Simulation summary

Zn₄V₂O₉ (P2₁), vanadium-site Mo, site 2a at 0.04 0.7 0.56
functional: r²SCAN with HSE06 band edges
remark: further charges may be stable
free-to-bound emission linewidth at 300 K (hole capture in charge state 0): 0.62 eV

Ba₂Bi₂O₅ (P2₁/c), Bi-site Ni
functional: DFT-HSE06
emission linewidth at 300 K for electron capture by the 0 charge state: 0.70 eV